DFT results

According to r²SCAN+rVV10, AgBiTe2 (space group R-3m) (starting from the R-3m structure) has a total-energy difference E − E_R3m of -187.2 meV atom⁻¹.
According to HSE06, CaI3In (space group Cmcm) (remark: doubtful: it includes the strain energy of another functional's geometry) has a total-energy difference E − E_R3m of -50.96 meV atom⁻¹.
At the PET-OMAD-S (machine-learned potential) level, wurtzite HgS (space group P63mc) shows a total-energy difference E − E_R3m of -0.26 meV atom⁻¹.
According to r²SCAN, 4H-CSi (P63mc (form 2) before relaxation) has a total-energy difference E − E_R3m of -0.11 meV atom⁻¹.
According to PET-OMAD-S (machine-learned potential), 2H-NbS2 (space group P63/mmc) (remark: doubtful: it includes the strain energy of another functional's geometry) has a total-energy difference E − E_R3m of -8.12 meV atom⁻¹.
At the RPA@r²SCAN level, O2W (space group Fm-3m) shows a total-energy difference E − E_R3m of 395.3 meV atom⁻¹.
At the SevenNet-0+D3(BJ) (machine-learned potential) level, N2SnZn (space group R3m) (relaxed from the Cm phase) shows a total-energy difference E − E_R3m of 0.00 meV atom⁻¹.
According to HSE06, cubic InN (remark: doubtful: it includes the strain energy of another functional's geometry) has a total-energy difference E − E_R3m of 6.36 meV atom⁻¹.